Computed values

formula	space group	theory	volume [Å³/atom]
KAgZnBr4 (potassium silver zinc bromide)	P21/m	r²SCAN+rVV10	29
CrPd12Ga3 intermetallic	P4/mmm	r2SCAN	15
Cs2HgF (cesium mercury fluoride)	C2/m	r²SCAN+rVV10	38
Fr3Ag3As2	R-3m	r²SCAN+rVV10	34